Crystal, Symmetry, Case, Method, Remark, Result
BaSnZr2O6, Pmm2, under biaxial strain of -1.2% in the (010) plane, DFT (r2SCAN), -, electron effective mass m* 0.79 m_e
ordered Ta0.5Nb0.5C, P-6m2, -, LDA (VWN), -, electronic density of states near the Fermi level (within about 0.2 eV) 0.838 states/eV per atom; ⟨vF⟩ 3.312 10⁵ m/s
ordered Ge1.5Si1.5N4, C2, -2.4% [001] uniaxial strain, DFT (LDA), doubtful, reciprocal of the direction-averaged inverse hole effective mass 1.311 m_e
ordered MgGe0.5Si0.5N2, P21, -, DFT (PBEsol), -, shortest center-to-vertex distance in the Si coordination polyhedron 1.748 angstrom; maximum distance from Si to its first-shell neighbors 1.767 angstrom